HSE06 predicts that a defect pair of a substitutional Au impurity and a substitutional B impurity in diamond cubic Si (ground-state configuration in each charge state) (remark: a charge isn't stable at this strain) has a change in formation energy at -2% biaxial strain in the (001) plane in the most favourable orientation (charge +1, Fermi level at the valence band top) of -305 meV and a change in formation energy at +2% biaxial strain in the (001) plane in the most favourable orientation (charge +1, Fermi level at the valence band top) of 287 meV.